DFT results

Crystal & Symmetry & System & Functional & Result \\
\hline
Sc$_4$AlSeS$_2$ & P2/m & - & HSE12s & DOS near E$_F$ (about ±0.2 eV) 0.345 states/eV per atom \\
Be2Zn3S3Te2 & R3m & - & DFT-HSE06 & theoretical lowest direct bandgap 1.502 eV \\
Ni$_2$AuSn & Ama2 & external pressure of 4 GPa & PBEsol+DMFT & largest persistent d-electron local moment in the paramagnet 0.099 Bohr magnetons; max. d-shell μ$_{inst}$ 0.975 Bohr magnetons; mass enhancement factor 1.469 \\
ordered Ta$_{0.25}$Nb$_{0.75}$C & P2$_1$/m & external pressure of 3 GPa & r²SCAN+rVV10 & V/N 11 Å3/atom \\
Ga$_4$BNP$_4$ & R3m & - & TASK & theoretical electronic band gap 0.5 eV \\
NaAg$_3$VTe$_4$ & P-43m & - & DFT-r2SCAN & ΔH$_f$ -0.4 eV atom⁻¹ \\
NaIn$_3$ & Pm-3m & - & DFT-HSE06 & DOS near E$_F$ (about ±0.4 eV) 0.375 states/eV per atom \\
SrHfTeO$_6$ & P312 & - & DFT-PBEsol & V/N 15 Å3/atom \\
SrNiGa$_2$ & Cmcm & - & SevenNet-l3i5 (machine-learned potential) & ΔH$_f$ -0.4 eV atom⁻¹ \\
Ca2Ni2O5 & P4/mmm & +3.6% biaxial strain in the (110) plane, other dimensions held & PBEsol+DMFT & largest persistent d-electron local moment in the paramagnet 0.589 Bohr magnetons; max. d-shell μ$_{inst}$ 1.384 Bohr magnetons \\
K$_3$SF & Pm-3m & - & evGW@r²SCAN & theoretical electronic band gap 5.4 eV \\
Sn4Zn4Se7Te & P3m1 & on the lattice of Hg4Zn4Se7Te & AM05 & DOS near E$_F$ (about ±0.4 eV) 0.159 states/eV per atom \\